First-principles data

clean 2×1-reconstructed diamond(001), neutral Ge atom on C's site, in-plane supercell area 1.01 nm² by HSE06-D3(BJ)//r2SCAN+rVV10 (remark: r2SCAN+rVV10 missed its lab check; its electronic state is in doubt) -> segregation energy from the ninth atomic layer to the second atomic layer (negative if favourable) -3.04 eV, segregation energy from the ninth atomic layer to the third atomic layer (between the dimer rows) (negative if favourable) -2.52 eV
biaxially strained (+3.0%) clean Si(001)-(2×1), neutral Bi atom on Si's site, in-plane supercell area 2.51 nm² by HSE06-D3(BJ)//r2SCAN+rVV10 (remark: r2SCAN+rVV10 missed its lab check; a bare dimer is flat rather than buckled in some state; its electronic state is in doubt; on this stretched face a flat dimer may be lower; the reference has a trapped carrier, so it depends on that one's depth) -> segregation energy from the ninth atomic layer to the second atomic layer (negative if favourable) -0.54 eV, segregation energy from the ninth atomic layer to the third atomic layer (between the dimer rows) (negative if favourable) -0.45 eV, segregation energy from the ninth atomic layer to the fourth atomic layer (between the dimer rows) (negative if favourable) -0.41 eV, segregation energy from the ninth atomic layer to the sixth atomic layer (negative if favourable) -0.15 eV
clean Si(001)-(2×1) with a top layer of Ge, neutral Te atom on Si's site, in-plane supercell area 2.36 nm² by RPBE//r2SCAN+rVV10 (remark: r2SCAN+rVV10 missed its lab check; may include the trapping of the dopant's carrier) -> segregation energy from the ninth atomic layer to the second atomic layer (negative if favourable) -1.82 eV, segregation energy from the ninth atomic layer to the third atomic layer (between the dimer rows) (negative if favourable) -0.73 eV, segregation energy from the ninth atomic layer to the fourth atomic layer (between the dimer rows) (negative if favourable) -0.56 eV, segregation energy from the ninth atomic layer to the sixth atomic layer (negative if favourable) -0.19 eV
clean diamond(001)-2×1, neutral Al atom on C's site, 1.01 nm² cell by HSE06-D3(BJ)//r2SCAN+rVV10 (remark: r2SCAN+rVV10 missed its lab check; a structure isn't fully relaxed; includes a rearrangement of the surface; its electronic state is in doubt; the dopant has lost some of that site's bonds) -> segregation energy from the ninth atomic layer to the second atomic layer (negative if favourable) -4.69 eV
clean Si(001)-2×1, strained by +1.5% in its plane, neutral C atom on Si's site, A_cell = 2.44 nm² by RPBE//r2SCAN+rVV10 (remark: r2SCAN+rVV10 missed its lab check) -> segregation energy from the ninth atomic layer to the second atomic layer (negative if favourable) -0.42 eV
clean Si(001)-2×1, calculated in a cell of four dimers, neutral Al atom on Si's site, 1.18 nm² cell by RPBE//r2SCAN+rVV10 (remark: r2SCAN+rVV10 missed its lab check; includes a rearrangement of the surface; may include the trapping of the dopant's carrier) -> segregation energy from the ninth atomic layer to the second atomic layer (negative if favourable) -0.45 eV
clean Si(001)-(2×1) with a top layer of P, neutral N atom on Si's site, in-plane supercell area 2.36 nm² by rev-vdW-DF2//r2SCAN+rVV10 (remark: r2SCAN+rVV10 missed its lab check; includes a rearrangement of the surface; the dopant has lost some of that site's bonds) -> segregation energy from the ninth atomic layer to the second atomic layer (negative if favourable) -0.04 eV, segregation energy from the ninth atomic layer to the third atomic layer (between the dimer rows) (negative if favourable) 0.31 eV
biaxially strained (+3.0%) clean Si(001)-(2×1), neutral Ge atom on Si's site, in-plane supercell area 2.51 nm² by HSE06-D3(BJ)//r2SCAN+rVV10 (remark: r2SCAN+rVV10 missed its lab check) -> segregation energy from the ninth atomic layer to the second atomic layer (negative if favourable) 0.00 eV